First-principles data

Al3Zr in I4/mmm (ZrAl3-type (D0_23), 0.2 at.% Zr-rich) was studied in RPBE + dilute-defect thermodynamics (remark: the same calculation in r2SCAN missed its lab check on diffusion in compounds), where its Q_eff for basal-plane diffusion via Al vacancies at 300 °C, E_f + E_m equals 1.96 eV, its Q_eff for basal-plane diffusion via Zr vacancies at 300 °C, E_f + E_m equals 5.79 eV, its apparent basal-plane diffusion activation energy at 300 °C, Zr antisite–vacancy complex mechanism, formation plus migration equals 2.08 eV, its in-plane (basal) effective diffusion activation energy for interstitial Al at 300 °C, sum of formation and migration energies equals 3.27 eV and its in-plane (basal) effective diffusion activation energy for interstitial Zr at 300 °C, sum of formation and migration energies equals 3.96 eV.